We ran r2SCAN+rVV10 on GeSi$_{2}$P$_{4}$ (C2, monoclinic) and found that its magnetic moment is 0.00 μB/atom.
When VMoO$_{5}$ (Cc, monoclinic) is calculated with r2SCAN+U, the formation energy is -2.12 eV/atom.
We ran r2SCAN meta-GGA on AgNbF6 (Fm-3m) and found that its calculated band gap is 3.05 eV.
We ran r2SCAN meta-GGA on the (10-10) LiRhSn surface (P6$_{3}$/mmc, hexagonal) (different surface termination) (remark: perhaps lowered by a distortion) and found that its surface energy is 1.13 J/m2.
We ran r2SCAN+rVV10 on CsGa$_{3}$Te$_{8}$Cl$_{12}$ (P1, triclinic) and found that its calculated band gap is 1.00 eV.
When Ir$_{4}$Ge$_{3}$ (Pnma, orthorhombic) is calculated with r2SCAN meta-GGA, the formation energy is -0.15 eV/atom.
When SrZrO$_{3}$ (R-3c, rhombohedral) is calculated with HSE06 hybrid DFT, the calculated band gap is 5.25 eV.
We ran r2SCAN meta-GGA on LiLaHf2N4 (Cmcm) (no spin) and found that its formation energy is -1.74 eV/atom.
When AcAs (Fm-3m, cubic) is calculated with G₀W₀@r2SCAN (with r2SCAN's spin-orbit coupling added), the calculated least direct gap by G0W0 with spin-orbit coupling is 0.51 eV and the calculated excess of the least direct gap over the band gap by G0W0 with spin-orbit coupling is 0.15 eV.
When LaYIrO$_{5}$ (C2/m, monoclinic) is calculated with r2SCAN meta-GGA, the calculated least direct gap is 0.38 eV.
We ran DFT (PBEsol) on Ti2MoFe6 (R-3m) (remark: the magnetic order is undecided) and found that its largest atomic moment is 1.38 μB, its magnetisation is 0.00 T, its size of the spin polarisation at Fermi level is 0.00 % and its lead of parallel spins over the best other order is -9 meV per magnetic atom.
When Zr$_{3}$O (Cmmm, orthorhombic) is calculated with r2SCAN meta-GGA, the formation energy is -1.52 eV/atom.